{"compound": "amorphous InGaZnO4 of low density (5.53 g/cm³)", "system": "In atom (neighbours O at 2.05, 2.18, 2.20 and 2.31 Å; nearest metal Zn at 3.04 Å; 1.93 Å from the defect) with the most spin in its sphere at an O vacancy with one H 2.4 Å away (charge 0; as H on metal; the missing O was bonded to 2 In and 1 Zn; the metals nearest to the vacant site are In at 1.9 Å, In at 2.3 Å, Zn at 2.4 Å, In at 3.2 Å and Zn at 3.3 Å)", "method": "HSE06 on r²SCAN geometries", "remark": "a learned potential made the glass; this form is never the stable one in HSE06", "s contribution to the local spin moment in the PAW sphere [electrons]": 0.173, "p spin population ρ_p inside the atom's PAW sphere [electrons]": 0.098, "d contribution to the atomic spin moment inside the PAW sphere [electrons]": 0.006}
{"compound": "amorphous In-Ga-Zn oxide (In:Ga:Zn = 1:1:2)", "system": "Ga atom (neighbours O at 1.89, 1.96 and 2.20 Å; H at 1.79 Å; nearest metal Ga at 2.83 Å; 1.79 Å from the defect) with the most spin in its sphere at an O vacancy holding one H (charge 0; as H on metal; the missing O was bonded to 1 In, 1 Ga and 1 Zn; nearest metals In at 2.0 Å, Zn at 2.2 Å, Ga at 2.4 Å, Zn at 3.1 Å and Zn at 3.2 Å)", "method": "r²SCAN", "remark": "a learned potential made the glass; it may ionize in a larger cell; this form is never the stable one in HSE06", "s contribution to the local spin moment in the PAW sphere [electrons]": 0.172, "p spin population ρ_p inside the atom's PAW sphere [electrons]": 0.083, "d contribution to the atomic spin moment inside the PAW sphere [electrons]": -0.002}
{"compound": "amorphous Ga-Zn mixed oxide with a molar Ga-to-Zn ratio of 2:1", "system": "O atom (neighbours Ga at 1.87 Å (which has 3 O), Zn at 1.87 Å (4 O), Zn at 1.96 Å (4 O); 3.17 Å from the defect) at an O vacancy holding one H (charge 0; as H on metal; the missing O was bonded to 3 Ga; nearest metals Ga at 1.7 Å, Ga at 2.0 Å, Ga at 2.0 Å, Zn at 3.5 Å and Ga at 3.5 Å)", "method": "r²SCAN", "remark": "a learned potential made the glass; this form is never the stable one in HSE06", "s contribution to the local spin moment in the PAW sphere [electrons]": 0.008, "p spin population ρ_p inside the atom's PAW sphere [electrons]": 0.068}
{"compound": "amorphous In-Ga-Zn-O (In:Ga:Zn = 2:1:1)", "system": "O atom (neighbours Ga at 1.89 Å (which has 3 O), In at 2.12 Å (5 O), In at 2.24 Å (6 O), In at 2.61 Å (6 O); 3.39 Å from the defect) at an O vacancy with one H 2.0 Å away (charge 0; as H on metal; the missing O was bonded to 1 In, 1 Ga and 1 Zn; the metals nearest to the vacant site are Ga at 1.7 Å, In at 2.3 Å, Zn at 2.6 Å, Zn at 2.9 Å and Ga at 3.4 Å)", "method": "r²SCAN", "remark": "a learned potential made the glass; this form is never the stable one in HSE06", "s contribution to the local spin moment in the PAW sphere [electrons]": 0.002, "p spin population ρ_p inside the atom's PAW sphere [electrons]": 0.045}